Calculated properties

With HSE06 on r2SCAN geometries, we obtain for an O atom (bonded to 1 Ga and 3 Zn; 3.43 Å from the defect) at interstitial H (charge -1; as H on metal; nearest metals Zn at 1.8 Å, In at 1.8 Å, In at 2.6 Å, In at 3.2 Å and Ga at 3.3 Å) in InGaZnO4 in the amorphous phase (remark: such values missed their lab check; a learned potential made the glass; usually not the lowest form at this charge; includes a lasting rearrangement of the glass) a ¹⁷O quadrupolar coupling constant C_Q of -3.44 MHz.